Simulation summary

With DD-RSH-CAM, we obtain for SrCdGeSe4 [Ama2] a calculated smallest direct gap of 2.809 eV. When it is measured, the band gap is 1.9 eV (orthorhombic). Calculations on NaGaS2 [I-42d] with DFT (r2SCAN) yield a calculated smallest direct gap of 3.238 eV. With evGW@r²SCAN, we obtain for ordered HgBe2Se1.5Te1.5 [P3m1] a calculated smallest direct gap of 0.828 eV. Calculations on SiH4 [C2/c] with r²SCAN+rVV10 yield a calculated smallest direct gap of 6.862 eV. Calculations on C22H10Cl4N2 [P-1] with DD-RSH-CAM yield a calculated smallest direct gap of 3.142 eV. With SCAN, we obtain for Li2LaYS4 [I-4m2] (on the lattice of Li2YLuS4) a calculated smallest direct gap of 2.399 eV. With hybrid DFT (HSE06), we obtain for Sr2UMgO6 [Fm-3m] a calculated smallest direct gap of 4.186 eV and a hole mass (harmonic mean over directions) of 2.881 m_e. Calculations on InGa2BP4 [P-4m2] with hybrid DFT (HSE06) yield a calculated smallest direct gap of 1.231 eV. Calculations on Cd6SeTe5 [P3m1] with DFT (PBEsol) yield a calculated smallest direct gap of 0.397 eV. Calculations on ZnSnS3 [R-3] with rev-vdW-DF2 yield a calculated smallest direct gap of 1.129 eV. With hybrid DFT (HSE06), we obtain for Cs2RbTl3I6 [C2/m] (-3.6% equibiaxial strain in (001), other strain components zero) a calculated smallest direct gap of 3.896 eV, an energy relative to the unstrained cell of 10.45 meV/atom and a mean in-plane stress, positive in tension of -1.041 GPa. Calculations on IAtCl2 [P-1] (at 1.5 GPa) with HSE06+D3 yield a calculated smallest direct gap of 1.257 eV. Calculations on bismuthinite (Bi2S3) [Pnma] (+3% equibiaxial strain in (100), other strain components zero) with CAM-B3LYP yield a calculated smallest direct gap of 4.652 eV. In the lab, Bi2S3 (Pnma) shows a smallest direct gap of 1.7 eV (electrodeposited film). With hybrid DFT (HSE06), we obtain for In4Se3 [Pnnm] (sheared by +5.4% between the [010] and [001] axes) a calculated smallest direct gap of 0.742 eV, an energy relative to the unstrained cell of 5.573 meV/atom and a shear stress of 1.136 GPa. Experimentally, unstrained In4Se3 (Pnnm) has a band gap of 0.65 eV. With B1WC, we obtain for ordered In0.375Ga0.5Al0.125N [Pm] a calculated smallest direct gap of 1.815 eV and a median energy of the optical transitions of 7.865 eV. With DFT (r2SCAN), we obtain for Ag2SnS2Te [Cmc21] (+1.5% uniaxial strain along [100], other dimensions held) a calculated smallest direct gap of 0.489 eV.